DFT results

Q: What does DFT-PBE give for a (001) slab of Al<sub>2</sub>Co (P2/m) (19.0-Å-thick slab)?
A: The work function is 4.40 eV.

Q: What does DFT (LDA) give for a neutral Al-on-Pt antisite defect in CaF2-type Al<sub>2</sub>Pt (48-site supercell)?
A: The DOS within ~0.4 eV of E<sub>F</sub> is 0.369 states/eV per atom.